Calculated properties

CdSnO3 (space group R32) by PBEsol (remark: doubtful) -> static k value 13.9
Sr2TiSnO6 (space group I4/m, #87) by PBEsol -> static k value 30.8
ordered Rb0.5K0.5ZnF3 (space group Fm-3m, #225) by PBE -> static k value 9.6
YInAlN3 (space group Cm, #8) by PBE -> static k value 12.4
ordered Sc0.6In0.4N (space group C2/m, #12) by PBE -> static k value 51.6
RbKAl2F8 (space group Cmmm) by PBEsol -> static k value 8.4
ordered HfSn0.5Ge0.5O4 (space group Immm, #71) by PBE -> static k value 20.4
Li2BiAsO6 (space group R3) by PBE -> static k value 13.9
K2AgBi (space group Cmcm, #63) by PBE (remark: doubtful) -> static k value 14.1
NaYS2 (space group R-3m) by r2SCAN -> static k value 12.2
chalcopyrite GaP0.5As0.5 by r2SCAN+D3(BJ)-ATM -> static k value 12.2
K2PdBrCl3 (space group Amm2, #38) by PBEsol -> static k value 5.4
ScInN2 (space group P4/mmm) by LDA (remark: doubtful) -> static k value 61.4
SiGe2N4 (space group I-42d, #122) by PBE -> static k value 11.0
cubic BaZrO3 (space group Pm-3m) by PBE -> static k value 76.2 [expt.: static permittivity = 43 (cubic perovskite)]
TiGeO4 (space group Cmmm, #65) by r2SCAN (remark: doubtful: two programs disagree under PBEsol) -> static k value 55.5
ordered Hf0.25Zr0.25Ti0.5S2 (space group P2, #3) by PBE (remark: doubtful) -> static k value 57.3
CsRb3K2Br6 (space group Cmmm, #65) by PBE -> static k value 11.1
cubic barium tin oxide by LDA (remark: doubtful) -> static k value 19.3 [expt.: static permittivity = 20 (perovskite, ceramic, 293 K, at 1 MHz)]
MgCu2TiO4 (space group C2/m, #12) by PBE (remark: doubtful) -> static k value 59.3
Mg4ZnO5 (space group Immm) by PBEsol -> static k value 12.2
MgTaVO6 (space group Amm2, #38) by PBEsol -> static k value 8.5
ordered Sc0.5Al0.25Ga0.25N (space group Cm, #8) by PBE -> static k value 64.8
ordered GaP0.5Sb0.25As0.25 (space group I-4, #82) by PBEsol (remark: doubtful) -> static k value 15.4